Compound, Case, Theory, Remark, r(Mo-O) [Å], Smallest bond length d(Mo–Mo) [Å], d_max(Mo–Mo) [Å], Shortest surface–adsorbate Mo–O distance [Å], d_max(Mo–O) to the adsorbate [Å]
Mo(110) surface with a 1/2 ML (2×1) oxygen overlayer in threefold sites, "surface Mo atom (bonded to O and 10 Mo, and to 2 O of the adsorbate; 1.1 Å below the adsorbate-free surface's top heavy atom) beside reacted acetylacetone (enol) (split into C5H7O2 (on Mo) and H (on Mo)), at a coverage of 0.89/nm²", r2SCAN+rVV10, other products may be lower, 2.11, 2.65, 3.21, 2.15, 2.17